First-principles data

formula; symmetry; method; remark; result
Co6InN3; Cmcm; r2SCAN meta-GGA; the magnetic order is undecided; net spin moment 1.0 Bohr magnetons per atom
Hf2O3Se; C2/m; r2SCAN+rVV10; -; "ρ_calc 9.07 g/cm3; formation energy with respect to competing phases 52 meV/atom; cohesive energy of the solid 7.34 eV per atom"
MoMg₃N₄; Pmn2₁; r2SCAN meta-GGA; -; "ρ_calc 3.65 g/cm3; formation energy with respect to competing phases -82 meV/atom; cohesive energy of the solid 4.74 eV per atom"
InCu₆; Imma; r2SCAN meta-GGA; -; E_form 0.0 eV per atom
SnNb2Se4; P-3m1; r2SCAN+rVV10; the magnetic order is undecided; "maximum local magnetic moment 0.06 μB; μ_0M 0.02 T; absolute spin polarisation at the Fermi level 22 %; energy by which FM order is favored over the best competing order 1 meV per magnetic atom"
Ti₂In₂O₇ (110) surface; C2/m; r2SCAN meta-GGA; -; surface formation energy 1.1 J/m2
Al₇C; P4/mmm; r2SCAN meta-GGA; -; E_form 0.3 eV per atom
NaCa6NiGe2O12; R32; r2SCAN meta-GGA; -; "maximum local magnetic moment 1.89 μB; μ_0M 0.00 T; energy by which FM order is favored over the best competing order -1.3 meV per magnetic atom"
Au2IrWSe6; P21/m; r2SCAN+rVV10; -; "ρ_calc 9.30 g/cm3; formation energy with respect to competing phases 88 meV/atom; cohesive energy of the solid 4.25 eV per atom; DOS(E_F) 0.06 per eV per atom"
Fe₁₇O₂₄; Pm; r2SCAN+U; -; E_form -1.6 eV per atom
HgCdS2; I-42d; r2SCAN+rVV10; -; net spin moment 0.0 Bohr magnetons per atom
Sc₂TeSe; R3m; r2SCAN meta-GGA; -; "modulus of elasticity in shear 47 GPa; modulus of elasticity 117 GPa"